| crystal | symmetry | case | method | result |
|---|---|---|---|---|
| MgNiIn | Fddd | - | r²SCAN | shear modulus 37.8 GPa; Young's modulus 99.2 GPa; Poisson ratio 0.31; density 6.39 g/cm³; hydrostatic bulk modulus 87.1 GPa; universal anisotropy index 1.2 |
| Ta3Se2S4 | P3m1 | - | r2SCAN+rVV10 | nearest neighbours (Ta–S) 2.48 Å; nearest neighbours (Ta–Se) 2.58 Å |
| InHfSe2 | R3m | - | r2SCAN+rVV10 | reflectance (450 nm) 39 %; reflectance (550 nm) 38 %; reflectance (633 nm) 26 %; reflectance (650 nm) 22 % |
| stannite-type Cu2FeSnSe4 | - | 119Sn Mössbauer spectrum | r²SCAN | isomer shift against CaSnO3 or SnO2 (Sn) 2.05 mm/s; quadrupole splitting (Sn) -0.09 mm/s; field gradient Vzz (Sn) 1.06 ×10²¹ V/m²; field gradient's asymmetry (Sn) 0.16 |
| CaPdPt | Imma | - | r²SCAN | states at Fermi level with spin-orbit coupling 0.64 per eV per atom |
| Gd2SnH2 | I4/mmm | - | r²SCAN | reflectance (450 nm) 51 %; reflectance (550 nm) 44 %; reflectance (633 nm) 45 %; reflectance (650 nm) 45 % |
| Ba2Ga6O11 | Pnnm | - | r²SCAN | volume 13.6 Å³/atom |
| CrN | I4/m | - | r²SCAN | field gradient Vzz (Cr) -0.87 ×10²¹ V/m²; field gradient's asymmetry (Cr) 0.32; quadrupole coupling size (Cr) 3.16 MHz; highest NQR line (Cr) 1.61 MHz; field gradient Vzz (N) 1.01 ×10²¹ V/m²; field gradient's asymmetry (N) 0.76 |
| Ti2NiIr2CuAl2 | P-4m2 | - | r²SCAN | shear modulus 76.5 GPa; Young's modulus 204 GPa; Poisson ratio 0.33; density 9.92 g/cm³; hydrostatic bulk modulus 202 GPa; universal anisotropy index 1.9 |
| NiAgZn4 | C2/m | - | r²SCAN | shear modulus 38.7 GPa; Young's modulus 104 GPa; Poisson ratio 0.35; density 8.65 g/cm³; hydrostatic bulk modulus 116 GPa; universal anisotropy index 4.7 |
| IrCu2Al4 | Cmmm | - | r²SCAN | elastic constant (C44) 99.6 GPa; elastic constant (C55) 91.3 GPa; elastic constant (C66) 120 GPa |
| Ca3Pt2In | Immm | - | r²SCAN | states at the Fermi level per eV per atom of its element (Ca 3d) 0.44; states at the Fermi level per eV per atom of its element (Pt 5d) 0.17; states at the Fermi level per eV per atom of its element (In 5s) 0.056; states at the Fermi level per eV per atom of its element (In 5p) 0.80 |
| Ca3Zn4Ge4 | Immm | - | r²SCAN | absorption of a small sphere in water (400 to 700 nm) 8.5 μm²/μm³; absorption of a small sphere in water (700 to 1350 nm) 3.3 μm²/μm³ |
| C8H4N2 | P21/c | - | r2SCAN+rVV10 | distance to the next valence band 0.00 eV |
| RhCu8 | I4/mmm | - | r²SCAN | interband ε2 (0.5 eV) 50; interband ε2 (0.75 eV) 28; interband ε2 (1 eV) 41; interband ε2 (1.25 eV) 37; interband ε2 (1.5 eV) 27; interband ε2 (2 eV) 16 |
| Ag3AuTe2 | Ibam | - | r2SCAN+rVV10 | interband ε2 (0.5 eV) 1.5; interband ε2 (0.75 eV) 3.5; interband ε2 (1 eV) 6.7; interband ε2 (1.25 eV) 10; interband ε2 (1.5 eV) 15; interband ε2 (2 eV) 15 |
| BaAu2F8 | I422 | - | r²SCAN | field gradient Vzz (Ba) -3.06 ×10²¹ V/m²; field gradient's asymmetry (Ba) 0.00; quadrupole coupling size (Ba) 17.5 MHz; highest NQR line (Ba) 8.74 MHz; field gradient Vzz (F) 22.0 ×10²¹ V/m²; field gradient's asymmetry (F) 0.03 |
| Mg3Pd | P63/mmc | - | r²SCAN | mean Bader charge (Mg) 1.41 e; mean Bader charge (Pd) -4.23 e |
| CsHoSiS4 | P212121 | - | r2SCAN+rVV10 | elastic constant (C44) 12.0 GPa; elastic constant (C55) 6.9 GPa; elastic constant (C66) 17.5 GPa |
| BaCuF6 | R-3m | - | r²SCAN | wavelength (dip in reflectance) 690 nm; reflectance (dip in reflectance) 6 % |
| CoTeS2 | R-3m | - | r²SCAN | states at Fermi level with spin-orbit coupling 0.34 per eV per atom |
| Cs4Ag3CuF12 | Im-3m | - | r2SCAN+U | nearest neighbours (Cu–F) 1.92 Å; nearest neighbours (Ag–F) 2.19 Å; nearest neighbours (Cs–F) 3.10 Å |
| LiBaMnS3 | P21/m | - | r²SCAN | mean Bader basin volume (Li) 3.5 Å³; mean Bader basin volume (Ba) 27.5 Å³; mean Bader basin volume (Mn) 10.8 Å³; mean Bader basin volume (S) 29.5 Å³ |
| L12 CoNi3 | Pm-3m | - | r²SCAN | field gradient Vzz (Co) 0.00 ×10²¹ V/m²; field gradient Vzz (Ni) 1.44 ×10²¹ V/m²; field gradient's asymmetry (Ni) 0.00; quadrupole coupling size (Ni) 5.66 MHz; highest NQR line (Ni) 2.83 MHz |